DFT results

- dehydrated a-SiO₂ surface carrying free OH groups (1.4 per nm²) alongside strained, exposed Si atoms, surface O atom (bonded to 2 Si, and to Hf of the adsorbate; 1.0 Å below the adsorbate-free surface's top heavy atom; one of 2 alike) beside intact adsorbed HfF4, surface coverage 0.69 nm⁻²: PBEsol ΔSCF on r2SCAN+rVV10 geometries (remark: its lab check passed, but had no case like this; one small patch, and a learned potential made the glass; the surface is metastable, as it has a lower form; partly dissociated, with a bond stretched by over 18%; at best metastable, as a reacted form is lower) oxygen 1s ionisation energy referred to the adsorbate-free surface's vacuum level after calibration against a single measured line 537.90 eV, O 1s binding energy shift relative to the substrate peak -0.28 eV